DFT results

Calculations on ZnMnGeO4 (#62) with r²SCAN+U yield an energy of formation of -1.90 eV per atom.